{"formula": "C4H3N3", "sg": "Pc", "case": "+1.5% uniaxial strain along [001]", "xc": "DFT-LDA", "remark": "doubtful", "electron effective mass [m_0]": 3.57}
{"formula": "Cs2 F2 I4 Re1", "sg": "I4/mmm", "xc": "BEEF-vdW", "electron effective mass [m_0]": 1.22}
{"formula": "Br6 Ga1 K1", "sg": "P1", "case": "-3% uniaxial deformation along [001]", "xc": "DFT-LDA", "remark": "doubtful: the k-points may have missed a band edge, or a crossing of bands", "electron effective mass [m_0]": 3.57}
{"formula": "C14H9I", "sg": "Pnma", "xc": "rVV10", "remark": "doubtful", "electron effective mass [m_0]": 1.91}
{"formula": "InS", "sg": "P63/mmc", "xc": "DFT-LDA", "electron effective mass [m_0]": 0.12, "measured": "InS (orthorhombic, Pnnm): electron mass 0.4 m_e"}
{"formula": "In2GaN3", "sg": "Immm", "xc": "r²SCAN", "electron effective mass [m_0]": 0.11}
{"formula": "ordered Mg0.5Hg0.25Zn0.25S", "sg": "R3m", "xc": "GGA-PBEsol", "electron effective mass [m_0]": 0.15}
{"formula": "Ag2 S1", "sg": "Cmcm", "xc": "OFR2", "electron effective mass [m_0]": 0.29, "measured": "Ag2 S1 (P21/c): electron mass 0.2 m_e (300 K)"}